* monoclinic (P21/c) ZrO2 with Sm on 12.5% of the cation sites and compensating vacancies on 3.12% of the O sites, stress-free, one quasi-random Zr28Sm4O62 cell: LDA (remark: not checked against measurements) short lattice constant of the pseudocubic cell 5.145 Å, intermediate-length cell edge in the pseudocubic setting 5.207 Å, longest pseudocubic lattice parameter 5.281 Å
* non-polar orthorhombic (Pbcn) HfO2 with uncompensated vacancies on 3.12% of the O sites, fully relaxed Hf32O62 supercell: PBEsol (remark: not checked against measurements) short lattice constant of the pseudocubic cell 4.920 Å, intermediate-length cell edge in the pseudocubic setting 5.179 Å, longest pseudocubic lattice parameter 5.675 Å
* Ce-doped tetragonal ZrO2 (P42/nmc) with 12.5% of the cation sites substituted, relaxed lattice parameters and positions (zero stress), one Zr28Ce4O64 SQS, no configurational averaging: r2SCAN short lattice constant of the pseudocubic cell 5.137 Å, intermediate-length cell edge in the pseudocubic setting 5.139 Å, longest pseudocubic lattice parameter 5.260 Å
* polar orthorhombic (Pca21) ZrO2, lattice-matched to the polar phase's (111) plane under +2% biaxial strain, in its own preferred orientation by energy: r²SCAN+rVV10 (remark: not checked against measurements) short lattice constant of the pseudocubic cell 5.101 Å, intermediate-length cell edge in the pseudocubic setting 5.115 Å, longest pseudocubic lattice parameter 5.321 Å
* t-HfO2 (space group P42/nmc) with uncompensated vacancies on 1.56% of the O sublattice, Hf32O63 supercell in its lowest-energy orientation, clamped to the 0% biaxially strained (001) plane of the polar phase: r2SCAN (remark: not checked against measurements) short lattice constant of the pseudocubic cell 5.029 Å, intermediate-length cell edge in the pseudocubic setting 5.056 Å, longest pseudocubic lattice parameter 5.244 Å
* polar orthorhombic (Pca21) Hf0.5Zr0.5O2 with Ca on 3.12% of the cation sites and compensating vacancies on 1.56% of the O sites, clamped to the polar phase's (111) plane at +1% biaxial strain, in its own lowest orientation, one quasi-random Zr16Hf15CaO63 cell: LDA (remark: not checked against measurements) short lattice constant of the pseudocubic cell 5.026 Å, intermediate-length cell edge in the pseudocubic setting 5.049 Å, longest pseudocubic lattice parameter 5.218 Å
* tetragonal (P42/nmc) Hf0.75Zr0.25O2, stress-free, one quasi-random Hf24Zr8O64 cell: r²SCAN+rVV10 short lattice constant of the pseudocubic cell 5.055 Å, intermediate-length cell edge in the pseudocubic setting 5.055 Å, longest pseudocubic lattice parameter 5.184 Å
* tetragonal (P42/nmc) Hf0.5Zr0.5O2 doped with W on 12.5% of the cation sites and charge-compensating vacancies on 6.25% of the cation sites, relaxed lattice parameters and positions (zero stress), one Zr14Hf12W4O64 SQS, no configurational averaging: HSE06 (remark: not checked against measurements; the tetragonal cell is distorted, and is tetragonal only on average) short lattice constant of the pseudocubic cell 5.081 Å, intermediate-length cell edge in the pseudocubic setting 5.140 Å, longest pseudocubic lattice parameter 5.144 Å
* t-phase ZrO2 (P42/nmc) with 12.5% Ga (cation-site basis) and 3.12% compensating O vacancies (O-site basis), coherent with the (001) plane of the polar phase at 0% biaxial strain, in its own most stable orientation, one SQS supercell (Zr28Ga4O62): r2SCAN (remark: not checked against measurements; the tetragonal cell is distorted, and is tetragonal only on average) short lattice constant of the pseudocubic cell 5.054 Å, intermediate-length cell edge in the pseudocubic setting 5.093 Å, longest pseudocubic lattice parameter 5.283 Å
* ZrO2, tetragonal, S.G. P42/nmc, cation sites 3.12% Zn and 3.12% Mo, relaxed lattice parameters and positions (zero stress), one Zr30ZnMoO64 SQS, no configurational averaging: r2SCAN (remark: not checked against measurements) short lattice constant of the pseudocubic cell 5.092 Å, intermediate-length cell edge in the pseudocubic setting 5.092 Å, longest pseudocubic lattice parameter 5.231 Å
* t-phase HfO2 (P42/nmc) with 3.12% Co (cation-site basis) and 1.56% compensating O vacancies (O-site basis), relaxed lattice parameters and positions (zero stress), one Hf31CoO63 SQS, no configurational averaging: PBEsol (remark: not checked against measurements) short lattice constant of the pseudocubic cell 5.053 Å, intermediate-length cell edge in the pseudocubic setting 5.053 Å, longest pseudocubic lattice parameter 5.160 Å
* antipolar Pbca Hf0.5Zr0.5O2 co-doped with 6.25% Gd and 3.12% Ge on the cation sublattice and charge-compensated by 1.56% vacancies on the O sublattice, relaxed lattice parameters and positions (zero stress), one Zr15Hf14Gd2GeO63 SQS, no configurational averaging: PBEsol (remark: not checked against measurements) short lattice constant of the pseudocubic cell 5.035 Å, intermediate-length cell edge in the pseudocubic setting 5.065 Å, longest pseudocubic lattice parameter 5.243 Å
* monoclinic (P21/c) ZrO2 with Ba on 6.25% of the cation sites and compensating vacancies on 3.12% of the O sites, clamped to the polar phase's (111) plane at +2% biaxial strain, in its own lowest orientation, one quasi-random Zr30Ba2O62 cell: PBEsol (remark: not checked against measurements) short lattice constant of the pseudocubic cell 4.984 Å, intermediate-length cell edge in the pseudocubic setting 5.174 Å, longest pseudocubic lattice parameter 5.356 Å
* monoclinic Hf0.5Zr0.5O2 (P21/c), coherent with the (011) plane of the polar phase at -1% biaxial strain, in its own most stable orientation, one SQS supercell (Hf16Zr16O64): LDA (remark: not checked against measurements) short lattice constant of the pseudocubic cell 5.075 Å, intermediate-length cell edge in the pseudocubic setting 5.146 Å, longest pseudocubic lattice parameter 5.336 Å
* monoclinic P21/c HfO2 doped with 6.25% Si on the cation sites, coherent with the (001) plane of the polar phase at -2% biaxial strain, in its own most stable orientation, one SQS supercell (Hf30Si2O64): r²SCAN+rVV10 (remark: not checked against measurements) short lattice constant of the pseudocubic cell 4.888 Å, intermediate-length cell edge in the pseudocubic setting 5.165 Å, longest pseudocubic lattice parameter 5.312 Å
* Hf0.5Zr0.5O2 in the monoclinic P21/c phase with cation-site fractions of 6.25% La and 3.12% Ce and a compensating O-site vacancy fraction of 1.56%, relaxed lattice parameters and positions (zero stress), one Zr15Hf14La2CeO63 SQS, no configurational averaging: HSE06 (remark: not checked against measurements) short lattice constant of the pseudocubic cell 5.179 Å, intermediate-length cell edge in the pseudocubic setting 5.231 Å, longest pseudocubic lattice parameter 5.336 Å